First-principles data

an isolated Co adatom on a pseudomorphic Pd monolayer on Ru(0001) was studied in RPBE (remark: not checked against measurements; the added element's arrangement is assumed), where its Ea for hopping along the fast-diffusion direction equals 0.065 eV.
a single Co adatom on Cu(111) was studied in r2SCAN+rVV10 (remark: this method missed its lab check on barriers), where its Ea for hopping along the fast-diffusion direction equals 0.037 eV.
Within RPBE, a single Cu adatom on Mo(110) with Ir in a quarter of its top layer (remark: not checked against measurements; the added element's arrangement is assumed) is found to have an Ea for hopping along the fast-diffusion direction of 0.343 eV.
a single Mo adatom on Co(0001) with Ti in a quarter of its top layer was studied in r2SCAN+rVV10 (remark: not checked against measurements; the added element's arrangement is assumed), where its Ea for hopping along the fast-diffusion direction equals 0.895 eV and its activation barrier for atomic exchange between the adatom and the surface layer equals 1.564 eV.
Within RPBE, an isolated Mo adatom on Ta(110) with 25% Sn in the top layer (remark: not checked against measurements; the added element's arrangement is assumed) is found to have an Ea for hopping along the fast-diffusion direction of 1.558 eV and an activation barrier for atomic exchange between the adatom and the surface layer of 0.812 eV.
an isolated Cu adatom on W(110) with 25% Si in the top layer was studied in DFT-PBEsol (remark: not checked against measurements; the added element's arrangement is assumed), where its Ea for hopping along the fast-diffusion direction equals 0.462 eV and its activation barrier for atomic exchange between the adatom and the surface layer equals 0.544 eV.